Calculated properties

| formula | space group | functional | mean atomic volume [Å^3/atom] |
|---|---|---|---|
| Y₃GaO₆ | R3, rhombohedral | r2SCAN | 13.1 |
| Y₂RuNi | P4/mmm, tetragonal | r2SCAN+rVV10 | 19.1 |
| ScHfW₄ | F4̄3m, cubic | LDA | 17.5 |
| KAlS2 | Ama2 | r2SCAN | 29.4 |
| stannite Ag₂CdGeSe₄ | - | PBEsol | 25.7 |
| CaPtP | I4₁md, tetragonal | HSE06 | 19.5 |
| NiAlP | F4̄3m, cubic | r2SCAN-L | 13.5 |
| Tl₂ZnSiTe₄ | I4̄2m, tetragonal | HSE06 | 31.4 |